formula  space group  case  functional  result
pyrochlore indium disilicate  -  positive charge carriers (holes)  r2SCAN+SOC  Seebeck coefficient α for a doping density of 1e+18/cm³ at room temperature 780 μV/K; Seebeck coefficient α for a doping density of 1e+19/cm³ at room temperature 582 μV/K; Seebeck coefficient α for a doping density of 1e+20/cm³ at room temperature 384 μV/K; Seebeck coefficient α for a doping density of 1e+21/cm³ at room temperature 191 μV/K
copper scandium gallium oxide (Cu$_{2}$ScGaO$_{4}$)  P$\bar{3}$m1, No. 164  positive charge carriers (holes)  HSE06+SOC  Seebeck coefficient α for a doping density of 1e+18/cm³ at room temperature 791 μV/K; Seebeck coefficient α for a doping density of 1e+19/cm³ at room temperature 593 μV/K; Seebeck coefficient α for a doping density of 1e+20/cm³ at room temperature 394 μV/K; Seebeck coefficient α for a doping density of 1e+21/cm³ at room temperature 198 μV/K
CaZrSi2O7  C2  electrons  HSE06+SOC  Seebeck coefficient α for a doping density of 1e+18/cm³ at room temperature -662 μV/K; Seebeck coefficient α for a doping density of 1e+19/cm³ at room temperature -464 μV/K; Seebeck coefficient α for a doping density of 1e+20/cm³ at room temperature -272 μV/K; Seebeck coefficient α for a doping density of 1e+21/cm³ at room temperature -109 μV/K
keatite (silica)  -  conduction-band electrons  r2SCAN+SOC  Seebeck coefficient α for a doping density of 1e+18/cm³ at room temperature -411 μV/K; Seebeck coefficient α for a doping density of 1e+19/cm³ at room temperature -219 μV/K; Seebeck coefficient α for a doping density of 1e+20/cm³ at room temperature -71 μV/K